Computed values

rev-vdW-DF2 predicts that the BH$_{3}$* + F* → BH$_{2}$* + HF* step on the (111) surface of Mo (remark: this method missed its lab check) has an energy barrier measured from the isolated adsorbed reactants of 1.36 eV.
rev-vdW-DF2 predicts that the reaction Ru(C6H6)* + O* → Ru(cyclo[CCHCHCHCHCH])* + OH* on Ru(10-15) (remark: this method missed its lab check) has an energy barrier measured from the isolated adsorbed reactants of 1.78 eV.